First-principles data

Calculations on Na2C3O2 (C2/c) with r2SCAN yield a density of states effective mass for electrons of 3.4 m_e, a conduction band effective density of states Nc at 300 K of 1.6e+20 per cm³, a spacing of the two lowest CBs of 0.65 eV, a hole effective mass mh* of 20 m_e, a DOS effective mass m*_DOS (holes) of 25 m_e and a valence-band effective DOS at 300 K of 3.2e+21 per cm³.

With r2SCAN+U+rVV10, we obtain for MnIn2Br6Cl2 (C2/m) an enthalpy of formation of -1.09 eV/atom.

With r2SCAN+rVV10, we obtain for ScYTl2Te4 (P2/m, No. 10) a computed minimum direct band gap of 0.41 eV and a computed energy gap including spin-orbit interaction of 0.22 eV.

Calculations on RbBiCuCl6 (C2) with r2SCAN+U+rVV10 yield an enthalpy of formation of -1.25 eV/atom.

Calculations on NiRb3Cs3F8 (R-3m, No. 166) with r2SCAN+U yield an average Bader volume per Cs atom of 34.1 Å^3, an average Bader volume per Rb atom of 25.9 Å^3, an average Bader volume per Ni atom of 9.4 Å^3 and an average Bader volume per F atom of 16.5 Å^3.

With r2SCAN, we obtain for BiGa4In (F-43m, No. 216) a cell volume per atom of 21.9 Å³/atom.

Calculations on Na2LiP3O9·4H2O (P-1) with r2SCAN yield an energy separation ΔE to the next valence band of 0.00 eV.

Calculations on Ta2Co3 (Fdd2) with r2SCAN yield a ρλ along the worst axis of 19.0 ×10⁻¹⁶ Ω m².

Calculations on Pt2PdCo (R-3m, No. 166) with r2SCAN yield a ħω_p of 6.84 eV, a root-mean-square Fermi velocity of 5.64 ×10⁵ m/s, a ρ0 × λ of 6.74 ×10⁻¹⁶ Ω m², a lowest plasma frequency ωp of 4.15 eV, a highest plasma frequency ωp in any direction of 7.85 eV and a figure of merit ρλ along the optimal transport axis of 5.10 ×10⁻¹⁶ Ω m².

Calculations on SnTa2 (I4/mmm, No. 139) with r2SCAN yield an ε2^inter(0.5 eV) of 7.1, an ε2^inter(0.75 eV) of 32, an ε2^inter(1 eV) of 31, an ε2^inter(1.25 eV) of 33, an ε2^inter(1.5 eV) of 25 and an ε2^inter(2 eV) of 23.

Calculations on Tl3Ce2VSe6 (C2/m) with r2SCAN+rVV10 yield a number of electrons in occupied 3d states per V atom of 3.6, a V 3d-band center vs. EF (occupied states) of -1.29 eV, a number of electrons in occupied 4p states per Se atom of 4.6 and a Se 4p-band center vs. EF (occupied states) of -2.57 eV.

With r2SCAN+rVV10, we obtain for Tl3K4Cl8 (C2/m, No. 12) a ħω_p of 1.66 eV, a root-mean-square Fermi velocity of 2.33 ×10⁵ m/s, a ρ0 × λ of 63.3 ×10⁻¹⁶ Ω m², a lowest plasma frequency ωp of 1.25 eV, a highest plasma frequency ωp in any direction of 1.93 eV and a figure of merit ρλ along the optimal transport axis of 45.9 ×10⁻¹⁶ Ω m².

Calculations on Mn4MgO4F6 (P1, No. 1) with r2SCAN+U yield an average Bader volume per Mg atom of 4.8 Å^3, an average Bader volume per Mn atom of 8.0 Å^3, an average Bader volume per O atom of 12.8 Å^3 and an average Bader volume per F atom of 14.0 Å^3.

With HSE06, we obtain for C12H10Cu3I3N6 (P-1, No. 2) a computed minimum direct band gap of 2.71 eV, a computed energy gap including spin-orbit interaction of 2.57 eV and a computed smallest direct gap including spin–orbit coupling (SOC) of 2.65 eV.

Calculations on C16H15N3S2 (P-1, No. 2) with r2SCAN+rVV10 yield an energy separation ΔE to the next valence band of 0.00 eV.

Calculations on AlCrRu2 (P4/mmm, No. 123) with r2SCAN yield a L* value of 80, a color coordinate a* of 4, a b* value of 1 and a CIELAB chroma C* of 4.

With r2SCAN, we obtain for La2Rh2Sb (P4/mbm) a number of electrons in occupied 5d states per La atom of 2.1, a La 5d-band center vs. EF (occupied states) of -2.54 eV, a number of electrons in occupied 4f states per La atom of 0.2, a La 4f-band center vs. EF (occupied states) of -1.64 eV, a number of electrons in occupied 4d states per Rh atom of 8.4 and a Rh 4d-band center vs. EF (occupied states) of -2.12 eV.

With r2SCAN, we obtain for Hf2TiNbN (P4/mmm) a cell volume per atom of 16.5 Å³/atom.

Calculations on In2Zn2Sr (I4/mmm, No. 139) with r2SCAN yield an electric field gradient (EFG) Vzz at strontium nuclei of 2.58 ×10²¹ V/m², a ηQ(Sr) of 0.00, an unsigned quadrupole coupling constant (QCC) of Sr of 19.0 MHz, a highest Sr NQR frequency of 3.17 MHz, an electric field gradient (EFG) Vzz at zinc nuclei of -2.34 ×10²¹ V/m² and a ηQ(Zn) of 0.00.

With r2SCAN, we obtain for ZrMnP (P21/m) a ρλ along the worst axis of 36.5 ×10⁻¹⁶ Ω m² and a spin polarization P of the electric current of -4 %.

Calculations on Ba2HgF6 (Immm) with r2SCAN yield an energy separation ΔE to the next valence band of 0.06 eV.

Calculations on Ag2BaSiTeSe3 (P1, No. 1) with r2SCAN+rVV10 yield an enthalpy of formation of -0.83 eV/atom.

With r2SCAN+rVV10, we obtain for GaLiK2Sb2 (Ibam, No. 72) a number of electrons in occupied 3p states per K atom of 6.0, a mean energy of the filled potassium 3p states measured from the valence band edge of -14.75 eV, a number of electrons in occupied 4s states per Ga atom of 1.2, a mean energy of the filled gallium 4s states measured from the valence band edge of -6.49 eV, a number of electrons in occupied 4p states per Ga atom of 2.0 and a number of electrons in occupied 5s states per Sb atom of 1.6.

Calculations on LaScCu2As4 (P4mm) with r2SCAN yield an average imaginary part of the interband relative permittivity (800–2500 nm) of 18.

Calculations on ZnNi3 (Cmmm, No. 65) with r2SCAN yield a ρλ along the worst axis of 9.07 ×10⁻¹⁶ Ω m² and a spin polarization P of the electric current of 20 %.

Calculations on ordered GeTe0.25Se0.75 (Pmn2_1, No. 31) with r2SCAN+SOC yield a SOC-induced valence-band spin splitting of 72 meV and a spin splitting of the conduction band of 0.00 meV.

Calculations on C6H10MnN8O (P-1, No. 2) with r2SCAN+rVV10 yield an electron effective mass me* at 12° to [11−1] of 2.1 m_e and an electron effective mass me* at 3° to [1−1−1] of 4.2 m_e.

Calculations on AgYCa2S4 (P2/m, No. 10) with r2SCAN shifted to the HSE06 gap yield a computed onset–gap separation (E_onset − E_gap) of 1.25 eV, a direct absorption onset at α = 10 μm⁻¹ of 3.86 eV, an absorption coefficient at 589 nm from direct transitions of 0.00 per μm and an ideal solar conversion efficiency of a 0.5 micron thick PV cell without phonon-assisted absorption of 2.6 %.

With r2SCAN, we obtain for Sr2LaNbN4 (Pmn21) a K0 of 83 GPa.

With r2SCAN, we obtain for Y3InS6 (Pnnm) a modulus of elasticity in shear of 41.0 GPa, a modulus of elasticity in tension of 106 GPa, a Poisson ratio (ν) of 0.29, a ρ_calc of 4.45 g cm⁻³, a bulk modulus B of 84.8 GPa and an elastic anisotropy index Aᵁ of 0.13.

With r2SCAN+U, we obtain for WMn2O5 (C2/c, No. 15) a splitting between the top valence band and the next same-spin band of 0.14 eV.

Calculations on CuCr2O7·2H2O (P2_1/c, No. 14) with r2SCAN+U+rVV10 yield a site-projected magnetic moment of Cu of 0.75 Bohr magnetons.